Calculated properties

According to DFT (PBE), the (10-10) ZrTi₂N₃ surface (P-3m1, No. 164) (film thickness 10.7 Å) has an average nearest-neighbour interatomic distance of 2.059 Å, a slab thickness between the outermost nuclei of 9.504 Å and a shortest interatomic distance of 1.944 Å.

At the DFT (PBEsol) level, the (10-10) surface of WN (P63mc) (10.0 Å film) shows an average nearest-neighbour interatomic distance of 1.986 Å, a slab thickness between the outermost nuclei of 8.698 Å and a shortest interatomic distance of 1.953 Å.

According to DFT (PBE), the (11-20) GaAlAs₂ surface (P3m1, No. 156) (film thickness 4.0 Å) has an average nearest-neighbour interatomic distance of 2.429 Å, a slab thickness between the outermost nuclei of 2.501 Å and a shortest interatomic distance of 2.422 Å.

At the r2SCAN meta-GGA level, a freestanding sheet of In₄Te₂SeS shows an average nearest-neighbour interatomic distance of 2.661 Å, a thickness between the outermost atoms of 5.757 Å, a lattice constant a of 4.155 Å, a unit-cell edge length b of 7.145 Å, an average distance d_avg from Se to the 3 nearest atoms of 2.661 Å and an average distance d_avg from Te to the 3 nearest atoms of 2.835 Å.

At the DFT (PBEsol) level, the (110) L10 CoNi surface (film thickness 8.6 Å) shows an average nearest-neighbour interatomic distance of 2.391 Å, a slab thickness between the outermost nuclei of 6.797 Å and a shortest interatomic distance of 2.374 Å.

According to DFT (PBEsol), the (100) surface of CsScF4 (I-4m2) (4.1 Å film) has an average nearest-neighbour interatomic distance of 2.106 Å, a slab thickness between the outermost nuclei of 2.498 Å and a shortest interatomic distance of 1.963 Å.

According to DFT (PBE), the (111) surface of fluorite-type CoSi2 (Fm-3m) (6.2 Å film) has an average nearest-neighbour interatomic distance of 2.296 Å, a slab thickness between the outermost nuclei of 4.425 Å and a shortest interatomic distance of 2.286 Å.

According to DFT (PBE), a (0001)-oriented film of Rh₂S₃ (rhodium(III) sulfide) (thickness ~8 Å, In replacing the outermost Rh atoms) has an average nearest-neighbour interatomic distance of 2.354 Å, a thickness between the outermost atoms of 5.622 Å and a first-neighbor distance from a substitutional site to the film's host atoms of 2.445 Å.